At the MACE-MPA-0 (machine-learned potential) level, Bi₄As in I4/mmm, #139 (remark: doubtful: it relaxed to a cell whose proportions differ from the given one's by over 8%) shows a bulk modulus of 40 GPa.
At the LAK level, NbMoN2 in P-3m1 (-1% biaxial strain in the (10-10) plane) shows a density of states within about 0.2 eV of the Fermi level of 0.372 states/eV per atom and a mean Fermi velocity of 6.240 10⁵ m/s.
At the r²SCAN level, Ni₆CoO₈ in I4/mmm, #139 shows a magnetic moment of 0.00 μB/atom.
At the revPBE level, ordered Ta₀.₄Nb₀.₆C in Immm, #71 (uniaxial [100] strain of -0.75%) shows a volume of 11.3 Å³/atom.
At the MACE-MPA-0 (machine-learned potential) level, NiFe₃P₄ in Cm, #8 shows a formation energy of -0.32 eV/atom.
At the GGA-PBE level, RuPdPtCo in Pmmm, #47 shows a magnetic moment of 0.83 μB/atom.
According to r²SCAN, silver indium selenide (AgInSe₂) in I4̄2d, #122 (with the lattice vectors of AgGaSe₂) has a mean distance to the nearest neighbour of 2.529 Å and a mean distance from the In site to its 4 nearest neighbours of 2.526 Å.
At the PET-MAD-S 1.6 (machine-learned potential) level, ordered In₀.₅Ga₀.₅As₀.₅Sb₀.₅ in Pm, #6 (-1.5% (010) biaxial strain) shows an energy relative to the unstrained cell of 4.319 meV/atom and a mean in-plane stress, positive in tension of -1.627 GPa.
According to HSE06@PBE, CdSnTe₂ in R3m, #160 (sheared by +1.5% between the [11̄00] and [112̄0] axes) (remark: doubtful: the step to a band edge, which was taken from another method's bands, may not hold here) has a theoretical band gap of 0.18 eV.
At the PET-OMat-S (machine-learned potential) level, zirconium nitride fluoride (ZrNF) in F4̄3m, #216 shows a volume of 11.8 Å³/atom.
According to TPSS, orthorhombic tungsten diphosphide has a density of states within about 0.2 eV of the Fermi level of 0.182 states/eV per atom.
At the LDA level, WGa₃In₃O₁₂ in R3, #146 shows an electron effective mass of 0.25 m_e.
According to GGA-PBEsol, SnSiO4 in Cmmm (-1.5% biaxial strain in the (010) plane) has an energy relative to the unstrained cell of 11.09 meV/atom and a mean in-plane stress, positive in tension of -11.77 GPa.
At the PET-OMAD-S (machine-learned potential) level, CSi5 in P3m1 shows a bulk modulus of 104 GPa.
According to LDA, AlGa₅P₆ in P3m1, #156 (under biaxial strain of +1% in the (0001) plane, other dimensions fixed) has a theoretical smallest direct gap of 1.036 eV.
At the LAK level, tetragonal hafnium oxide (remark: without LO-TO splitting) shows a highest zone-center phonon of 675 cm-1. Measurements on HfO2 (monoclinic, P21/c) find a highest zone-centre phonon of 774 cm⁻¹ (highest Raman-active mode, Raman spectroscopy).
According to r²SCAN, ordered Ge₀.₂₅Si₀.₇₅O₂ in Fmm2, #42 has a volume of 18.3 Å³/atom.
At the GGA-PBE level, Ni₂CoFe in Pmma, #51 (under biaxial strain of +1.6% in the (001) plane, other dimensions fixed) shows a density of states within about 0.2 eV of the Fermi level of 0.721 states/eV per atom, a spin polarisation near the Fermi level of -55.08 % and a largest spin moment on one atom of 2.768 μB.
According to GGA-PBE, SnSTe in F4̄3m, #216 has a volume of 29.7 Å³/atom.
At the PBE+D3(BJ) level, ordered Mg₀.₂₅Zn₀.₇₅Se in Pmm2, #25 shows a volume of 24.1 Å³/atom.
At the GGA-PBE level, SnZrTe₄ in P4̄m2, #115 shows a density of states within about 0.2 eV of the Fermi level of 0.540 states/eV per atom.
According to BLYP, HfBaSi₃O₉ in P6̄c2, #188 (under biaxial strain of +1.6% in the (0001) plane, other dimensions fixed) has a theoretical smallest direct gap of 4.845 eV.
According to LDA+SOC, a two-dimensional crystal of MoTaSeTe₃ (uniaxially strained in-plane by +2%, normal to a shortest lattice vector) has a density of states within about 0.2 eV of the Fermi level of 0.725 states/eV per atom.
At the GGA-PBEsol level, a two-dimensional crystal of Sn₂GeSe₆ (biaxial in-plane strain ε = +1.5%) shows a mean distance to the nearest neighbour of 2.616 Å, a height between the outermost atoms of 3.081 Å, a shortest distance from Sn to its first shell of neighbours of 2.720 Å and a longest distance from Sn to its first shell of neighbours of 2.720 Å.